First-principles data

amorphous ZrSiO$_4$ network, reaction Si-O + NH3 → Si-NH2 + H-O of one molecule with one Si-O bond, mean over 3 typical bonds
functional: rev-vdW-DF2 on r2SCAN+rVV10 geometries
remark: barely checked against measurements; a learned potential made the glass; probably about 0.2 eV too low, to judge by coupled cluster on molecules; the search is unsure in glasses with a metal; includes the molecule's move from another atom, where it may react more easily; at some sites a higher saddle may lie on the way
ΔE‡ relative to the molecule's lowest minimum beside the bond: 2.61 eV